Calculated properties

r²SCAN+U gives CrSbO5 [C2/c, no. 15] (at a temperature of 300 K) a lattice thermal conductivity along the a axis within a single 100 nm grain of 6.0 W/(m K), a lattice thermal conductivity κ_L of an individual 100 nm crystallite along the b axis of 4.7 W/(m K) and a lattice thermal conductivity along the c axis within a single 100 nm grain of 7.6 W/(m K).
r2SCAN meta-GGA predicts that distrontium rhodate [I4_1/acd, no. 142] (at a temperature of 600 K) has a lattice thermal conductivity along the a axis within a single 100 nm grain of 1.6 W/(m K), a lattice thermal conductivity κ_L of an individual 100 nm crystallite along the b axis of 1.6 W/(m K) and a lattice thermal conductivity along the c axis within a single 100 nm grain of 1.4 W/(m K).
r2SCAN meta-GGA gives tilasite (CaMg(AsO4)F) (at a temperature of 300 K) a lattice thermal conductivity along the a axis within a single 100 nm grain of 2.4 W/(m K), a lattice thermal conductivity κ_L of an individual 100 nm crystallite along the b axis of 2.1 W/(m K) and a lattice thermal conductivity along the c axis within a single 100 nm grain of 2.0 W/(m K).
r²SCAN+U gives Ba3Fe2TeO9 [P6_3mc, no. 186] (at a temperature of 300 K) a lattice thermal conductivity along the a axis within a single 100 nm grain of 2.2 W/(m K), a lattice thermal conductivity κ_L of an individual 100 nm crystallite along the b axis of 2.2 W/(m K) and a lattice thermal conductivity along the c axis within a single 100 nm grain of 1.9 W/(m K).
r²SCAN+U predicts that CaCr2O4 [Pmmn] (at 600 K) has a lattice thermal conductivity along the a axis within a single 100 nm grain of 7.9 W/(m K), a lattice thermal conductivity κ_L of an individual 100 nm crystallite along the b axis of 3.8 W/(m K) and a lattice thermal conductivity along the c axis within a single 100 nm grain of 7.8 W/(m K).
r²SCAN+rVV10 predicts that CuZn2AlTe4 [I-42m] (at 600 K) has a lattice thermal conductivity along the a axis within a single 100 nm grain of 2.8 W/(m K), a lattice thermal conductivity κ_L of an individual 100 nm crystallite along the b axis of 2.8 W/(m K) and a lattice thermal conductivity along the c axis within a single 100 nm grain of 2.6 W/(m K).
r2SCAN meta-GGA gives strontium indium rhodium oxide (Sr2InRh3O8) [R3m, no. 160] (at a temperature of 600 K) a lattice thermal conductivity along the a axis within a single 100 nm grain of 1.9 W/(m K), a lattice thermal conductivity κ_L of an individual 100 nm crystallite along the b axis of 1.9 W/(m K) and a lattice thermal conductivity along the c axis within a single 100 nm grain of 0.76 W/(m K).
r2SCAN meta-GGA gives La2MgGeO6 [R-3] (at 300 K) a lattice thermal conductivity along the a axis within a single 100 nm grain of 2.3 W/(m K), a lattice thermal conductivity κ_L of an individual 100 nm crystallite along the b axis of 2.3 W/(m K) and a lattice thermal conductivity along the c axis within a single 100 nm grain of 3.1 W/(m K).
r2SCAN meta-GGA gives thulium disilicate [C2/m, no. 12] (at a temperature of 300 K) a lattice thermal conductivity along the a axis within a single 100 nm grain of 6.9 W/(m K), a lattice thermal conductivity κ_L of an individual 100 nm crystallite along the b axis of 3.7 W/(m K) and a lattice thermal conductivity along the c axis within a single 100 nm grain of 5.2 W/(m K).
r²SCAN+rVV10 gives BaSnS2 [Pm] (at 300 K) a lattice thermal conductivity along the a axis within a single 100 nm grain of 1.9 W/(m K), a lattice thermal conductivity κ_L of an individual 100 nm crystallite along the b axis of 2.4 W/(m K) and a lattice thermal conductivity along the c axis within a single 100 nm grain of 2.0 W/(m K).
r2SCAN meta-GGA predicts that lutetium bismuth oxide (Lu3BiO3) [C2/m, no. 12] (at a temperature of 300 K) has a lattice thermal conductivity along the a axis within a single 100 nm grain of 0.96 W/(m K), a lattice thermal conductivity κ_L of an individual 100 nm crystallite along the b axis of 1.5 W/(m K) and a lattice thermal conductivity along the c axis within a single 100 nm grain of 0.87 W/(m K).
r²SCAN+rVV10 gives magnesium cadmium selenide (MgCdSe2) [Pc, no. 7] (at a temperature of 300 K) a lattice thermal conductivity along the a axis within a single 100 nm grain of 2.8 W/(m K), a lattice thermal conductivity κ_L of an individual 100 nm crystallite along the b axis of 1.4 W/(m K) and a lattice thermal conductivity along the c axis within a single 100 nm grain of 1.8 W/(m K).